Calculated properties

Task: estimate the r2SCAN result for O5RuY2 (No. 194).
Answer: volumetric mass density 5.58 g/cc, decomposition energy (negative if stable) 173 meV per atom and E_coh 6.33 eV per atom

Task: estimate the r2SCAN result for AlB2O6Y (No. 148).
Answer: volumetric mass density 3.98 g/cc, decomposition energy (negative if stable) 17 meV per atom and E_coh 6.88 eV per atom

Task: estimate the r2SCAN result for CoMo2NiPt3 (No. 12) (spin polarization neglected).
Answer: volumetric mass density 15.33 g/cc, E_coh 5.54 eV per atom and DOS(EF) 0.954 per eV per atom

Task: estimate the HSE06 result for Bi3K2O18Os3Sc2Ti (No. 143).
Answer: volumetric mass density 7.48 g/cc and decomposition energy (negative if stable) 71 meV per atom

Q: What does r2SCAN+rVV10 give for PtGa2S4 (C2/m) (no spin)?
A: The volumetric mass density is 5.40 g/cc and the E_coh is 4.19 eV per atom.

Q: What does r2SCAN give for BaO6TiY2 (No. 146)?
A: The volumetric mass density is 5.51 g/cc, the decomposition energy (negative if stable) is 106 meV per atom and the E_coh is 6.73 eV per atom.

Task: estimate the r2SCAN result for BiCsTeTi2 (No. 107).
Answer: volumetric mass density 5.70 g/cc, decomposition energy (negative if stable) 95 meV per atom, E_coh 3.52 eV per atom and DOS(EF) 0.21 per eV per atom

Q: What does r2SCAN give for Ta4Ge (C2)?
A: The volumetric mass density is 15.10 g/cc, the decomposition energy (negative if stable) is 64 meV per atom, the E_coh is 7.34 eV per atom and the DOS(EF) is 0.61 per eV per atom.

Q: What does r2SCAN+U give for Ca2MoNiO6 (No. 2)?
A: The volumetric mass density is 4.28 g/cc and the decomposition energy (negative if stable) is 123 meV per atom.

Task: estimate the r2SCAN result for Co3PtRh4 (No. 123).
Answer: volumetric mass density 12.36 g/cc, decomposition energy (negative if stable) 52 meV per atom, E_coh 5.21 eV per atom and DOS(EF) 1.11 per eV per atom

Q: What does r2SCAN+U give for Al2RuVO6 (P1)?
A: The volumetric mass density is 5.40 g/cc, the decomposition energy (negative if stable) is 46 meV per atom and the DOS(EF) is 0.09 per eV per atom.

Q: What does r2SCAN give for In2Ta2O5 (Pm)?
A: The volumetric mass density is 7.24 g/cc, the decomposition energy (negative if stable) is 115 meV per atom, the E_coh is 6.17 eV per atom and the DOS(EF) is 0.09 per eV per atom.